Computed values

Q: What does DD-r2SCAN give for a tin-on-hafnium substitution in monoclinic HfO2 (total spin moment of 1 μB in the +1 charge state and 0 μB in the 0 charge state) (remark: such values missed their lab check)?
A: The vertical optical emission energy, conduction band to defect, charge +1 before capture is 4.60 eV.